First-principles data

Compound & Symmetry & Functional & Remark & Highest zone-center phonon frequency [cm-1] \\
\hline
CsSnSbBr$_6$ & P312 & PBEsol & without LO-TO splitting & 172 \\